First-principles data

Formula, Method, Remark, kAF (T = 300 K) [W/(m·K)], 300 K thermal diffusivity [mm²/s]
amorphous Hf54Ti24Zr22 oxide, r2SCAN+rVV10, a learned potential made the glass; this method failed its lab check; its conductivities tend to be low, 0.902, 0.346
amorphous Si28Ge19Se40S13, r2SCAN+rVV10, a learned potential made the glass; this method failed its lab check; its conductivities tend to be low, 0.183, 0.136
amorphous In50Hf30Ga20 oxide, r2SCAN+rVV10, a learned potential made the glass; this method failed its lab check; its conductivities tend to be low, 0.765, 0.310
glassy Hf₁₉.₇Sr₁₃.₂La₅.₈O₆₁.₃, r2SCAN+rVV10, a learned potential made the glass; this method failed its lab check; its conductivities tend to be low, 0.677, 0.310
glassy Zr₁₉.₁Ta₁₀.₃Nb₁.₉O₆₈.₇, r2SCAN+rVV10, a learned potential made the glass; this method failed its lab check; its conductivities tend to be low, 0.877, 0.363
glassy In₃₀.₈Sn₇.₇O₆₁.₅, r2SCAN+rVV10, a learned potential made the glass; this method failed its lab check; its conductivities tend to be low, 0.782, 0.318
amorphous C67H33 at 2.518 g/cm³, r2SCAN+rVV10, a learned potential made the glass; the glass is under strong stress; this method failed its lab check; its conductivities tend to be low, 1.65, 0.847
"glassy Si–Zr–Al–O–N (19.9 at.% Si, 8.5 at.% Zr, 7.1 at.% Al, 58 at.% O and 6.4 at.% N)", r2SCAN+rVV10, a learned potential made the glass; this method failed its lab check; its conductivities tend to be low, 0.855, 0.427
glassy Zr₇Si₃.₃Te₂₃O₆₆.₇, r2SCAN+rVV10, a learned potential made the glass; this method failed its lab check; its conductivities tend to be low, 0.523, 0.258
glassy GeTeSe (atomic ratio Ge:Te:Se = 17:9:74), r2SCAN+rVV10, a learned potential made the glass; this method failed its lab check; its conductivities tend to be low, 0.128, 0.102
glassy SiB₀.₁₇₆ (2.456 g/cc), r2SCAN+rVV10, a learned potential made the glass; this method failed its lab check; its conductivities tend to be low, 0.747, 0.402
glassy GaTeSe (atomic ratio Ga:Te:Se = 17:77:6), r2SCAN+rVV10, a learned potential made the glass; this method failed its lab check; its conductivities tend to be low, 0.131, 0.113